Simulation summary

DFT (r2SCAN) gives a (111) slab of CaPb$_{3}$ (Pm-3m, No. 221) a surface energy of 0.46 J/m2.
r2SCAN+rVV10 predicts that a (001) slab of ordered Zr$_{0.5}$Ti$_{0.5}$Se$_{2}$ (P2/m, No. 10) has a surface energy of 0.17 J/m2.
DFT (r2SCAN) gives a (10-11) slab of Ta$_{7}$O$_{13}$N$_{3}$ (R3m, No. 160) (remark: perhaps lowered by a distortion) a surface energy of 0.57 J/m2.
DFT (r2SCAN) predicts that a (11-1) slab of TaNb$_{38}$O$_{40}$ (P1, No. 1) has a surface energy of 1.95 J/m2.
r2SCAN+U+rVV10 predicts that a (010) slab of Cu$_{3}$Ta$_{2}$O$_{8}$ (P-1, No. 2) has a surface energy of 1.15 J/m2.
DFT (r2SCAN) gives a (20-1) slab of MoAlSi (C2, No. 5) a surface energy of 2.07 J/m2.
DFT (r2SCAN) gives a (010) slab of Ta$_{4}$Ni$_{3}$IrPt$_{4}$ (Pm, No. 6) (NSP calculation) a surface energy of 2.08 J/m2.
DFT (PBEsol) gives a (20-23) slab of Ti$_{3}$WC$_{4}$ (P6$_{3}$/mmc, No. 194) (remark: perhaps lowered by a distortion) a surface energy of 3.15 J/m2.
DFT (r2SCAN) predicts that the (100) surface of Be13Al2Si13P28 (P1) (remark: may be polar) has a surface energy of 1.23 J/m2.
r2SCAN+rVV10 gives a (100) slab of tin(IV) oxide (SnO$_{2}$) (Pbcn, No. 60) a surface energy of 1.82 J/m2.
r2SCAN+rVV10 predicts that a (110) slab of CuMg$_{2}$ScTe$_{4}$ (I-4, No. 82) (remark: perhaps lowered by a distortion) has a surface energy of 0.47 J/m2.
DFT (r2SCAN) predicts that the (-241) surface of Al3SbO7 (P-1) has a surface energy of 1.12 J/m2.